First-principles data

* Ba4RhAu (C2/c): r²SCAN+rVV10 total spin magnetic moment with spin-orbit coupling 0.35 μB per formula unit
* Ti3Te5 (P-1): r²SCAN+rVV10 total spin magnetic moment with spin-orbit coupling 1.22 μB per formula unit